Calculated properties

cubic Fr2TiCl6 (Fm-3m, #225) by r²SCAN+D3(BJ) => V/N 31.0 Å^3/atom
Sc2S3 (Immm) by LDA => frequency of the lowest Γ-point optical mode (negative values denote imaginary frequencies) 118.3 cm^-1